Within PBEsol, In₃GaSeS₃ (Pm) (remark: doubtful: it relaxed to a cell whose proportions differ from the given one's by over 8%) is found to have a calculated bandgap energy of 0.90 eV.
Al₄AsO₃ (I4/mmm) was studied in HSE06 (remark: without LO-TO splitting), where its top zone-centre optical mode equals 758 cm⁻¹.
Within PET-OMat-S+D3(BJ) (machine-learned potential), LuAlBr2Cl4 (P1) is found to have a bulk modulus B of 17 GPa.
Within HSE06, WAs2 (C2/m) (-1% biaxial strain in the (001) plane) is found to have a calculated bandgap energy of 0.00 eV.
Rh₂PtIn (P4/mmm) was studied in HSE06, where its calculated bandgap energy equals 0.00 eV.
Within PBEsol, KP3 (I4/mcm) (remark: without LO-TO splitting) is found to have a top zone-centre optical mode of 777 cm⁻¹.
Within r2SCAN, SnGeSi₆ (P4̄2m) ((001) biaxial strain, ε = +1.2%) (remark: without LO-TO splitting) is found to have a top zone-centre optical mode of 465 cm⁻¹.
Within PET-OMat-S (machine-learned potential), PdPt₅ (C2/m) is found to have a minimum optical phonon frequency ω_min at the Γ point (imaginary modes negative) of 75.29 cm⁻¹.